Formula & Symmetry & System & Method & Result \\
\hline
HgZn$_5$Se$_3$Te$_3$ & P3m1 & +6.75% shear, axes [11$\bar{2}$0] and [1$\bar{1}$00] & DFT-r2SCAN & energy relative to the unstrained cell 8.428 meV/atom; shear stress 1.520 GPa \\
VTaSi$_6$C$_8$ & Pm & ε_[100] = +1.5%, uniaxial & MACE-MPA-0 (machine-learned potential) & energy relative to the unstrained cell 2.357 meV/atom; uniaxial stress, positive in tension 4.535 GPa \\